DFT results

gas-phase reaction Mo(OEt)4 → Mo(OEt)3 + OEt
functional: a collision-limit estimate on ωB97M(2)//PBE0-D3(BJ)
remark: not checked against measurements
upper-limit estimate of log10(k∞ / s⁻¹) at T = 200 °C: -16.0
upper-limit estimate of log10(k∞ / s⁻¹) at T = 300 °C: -9.8
upper-limit estimate of log10(k∞ / s⁻¹) at T = 400 °C: -5.4

the gas-phase reaction GeH(NMe2)3 → GeH(NMe2)2 + NMe2
functional: a collision-limit estimate on ωB97M-V//PBE0-D3(BJ)
remark: not checked against measurements
upper-limit estimate of log10(k∞ / s⁻¹) at T = 200 °C: -13.0
upper-limit estimate of log10(k∞ / s⁻¹) at T = 300 °C: -7.1
upper-limit estimate of log10(k∞ / s⁻¹) at T = 400 °C: -3.0

gas-phase reaction Pd(nacnac)2 → Pd(nacnac) + nacnac, nacnac: N,N'-dimethyl-2,4-pentanediiminato
functional: a collision-limit estimate on PBE0-D3(BJ)
remark: not checked against measurements
upper-limit estimate of log10(k∞ / s⁻¹) at T = 200 °C: -9.2
upper-limit estimate of log10(k∞ / s⁻¹) at T = 300 °C: -3.5
upper-limit estimate of log10(k∞ / s⁻¹) at T = 400 °C: 0.4

gas-phase reaction GaH2Br → GaH2 + Br
functional: a collision-limit estimate on PBE0-D3(BJ)
remark: not checked against measurements
upper-limit estimate of log10(k∞ / s⁻¹) at T = 200 °C: -26.1
upper-limit estimate of log10(k∞ / s⁻¹) at T = 300 °C: -18.7
upper-limit estimate of log10(k∞ / s⁻¹) at T = 400 °C: -13.6